Formula; System; Method; Remark; Result
α-cristobalite SiO2(101) surface with 4.9 single silanol groups/nm²; reaction O-H* + Ti(C5Me5)(OMe)3 → O-Ti(OMe)3* + C5Me5H (first ligand exchange), 1.63 nm² cell; transition-state theory on HSE06-D3(BJ)//r2SCAN+rVV10 with a ωB97M-V cluster correction; r2SCAN+rVV10 missed its lab check on barriers; "log10 of the rate constant of crossing the barrier in s⁻¹ (from the adsorbed state, 100 °C) -5.4; log10 of the rate constant of crossing the barrier in s⁻¹ (from the adsorbed state, 200 °C) -1.6; log10 of the rate constant of crossing the barrier in s⁻¹ (from the adsorbed state, 300 °C) 0.9; log10 of the rate constant of crossing the barrier in s⁻¹ (from the adsorbed state, 400 °C) 2.7"
slab of Ge(100)-(2×1) with one OH and one H bonded to every dimer, OH lining one side of the row and H the other; etch step (*Ge)2(*GeH)Ge(OH) + HCl(g) → (*Ge)(*GeH)GeCl(OH) + *GeH (HCl breaking the Ge-Ge back bond), at the Ge that starts bonded to O at 1.80, Ge at 2.44, Ge at 2.45 and Ge at 2.52 Å, whose 2.45 Å bond breaks, 1.28 nm² cell; transition-state theory on rev-vdW-DF2//r2SCAN+rVV10; "r2SCAN+rVV10 missed its lab check on barriers; a higher saddle may lie on the way; a lower path may exist; a proton is already shared or passed in the adsorbed state; the saddle covers only a later part of the step"; "log10 of the rate constant of crossing the barrier in s⁻¹ (from the adsorbed state, 25 °C) -18.9; log10 of the rate constant of crossing the barrier in s⁻¹ (from the adsorbed state, 250 °C) -4.8; log10 of the rate constant of crossing the barrier in s⁻¹ (from the adsorbed state, 600 °C) 2.7"
OH/NH-terminated β-Si3N4(0001) (6.0 OH/nm², 6.0 NH/nm²); etch step (*N)2(*NH)Si(OH) + H2O(g) + H2O(g) → (*N)2Si(OH)2···*NH2 + H2O(g) (H2O adding across the Si-N back bond (to *NH), with a second H2O as the proton's relay), 1.50 nm² cell; transition-state theory on HSE06-D3(BJ)//r2SCAN+rVV10; "r2SCAN+rVV10 missed its lab check on barriers; a higher saddle may lie on the way; the surface is metastable, as it has a lower form"; "log10 of the rate constant of crossing the barrier in s⁻¹ (from the adsorbed state, 25 °C) -36.6; log10 of the rate constant of crossing the barrier in s⁻¹ (from the adsorbed state, 250 °C) -16.0; log10 of the rate constant of crossing the barrier in s⁻¹ (from the adsorbed state, 600 °C) -5.0"
dimer-reconstructed Si(100)-(2×1) surface with each dimer atom capped by one F; "etch step (*Si)GeF3 → *SiF + GeF2(g) (GeF2 leaving; once the site has reacted with 2 F2; Ge in place of the reacting Si atom), 1.18 nm² cell"; transition-state theory on ωB97M-V//r2SCAN+rVV10 with a CCSD(T) cluster correction; r2SCAN+rVV10 missed its lab check on barriers; "log10 of the rate constant of crossing the barrier in s⁻¹ (25 °C) -9.5; log10 of the rate constant of crossing the barrier in s⁻¹ (250 °C) 0.2; log10 of the rate constant of crossing the barrier in s⁻¹ (600 °C) 5.4"
hydroxylated α-Al2O3(0001), with 15.3 bridging OH per nm²; "reaction O-H* + O-Al(NMe2)2* → (O)2Al(NMe2)* + HNMe2 (later ligand exchange; following O-H* + Al(NMe2)3 → O-Al(NMe2)2* + HNMe2; the grafted Al is bonded to one O and one OH of the surface), 1.37 nm² cell"; transition-state theory on r2SCAN+rVV10; "this method missed its lab check on barriers; the products lie above the transition state"; "log10 of the rate constant of crossing the barrier in s⁻¹ (from the start of the path, 100 °C) 8.8; log10 of the rate constant of crossing the barrier in s⁻¹ (from the start of the path, 200 °C) 9.6; log10 of the rate constant of crossing the barrier in s⁻¹ (from the start of the path, 300 °C) 10.1; log10 of the rate constant of crossing the barrier in s⁻¹ (from the start of the path, 400 °C) 10.4"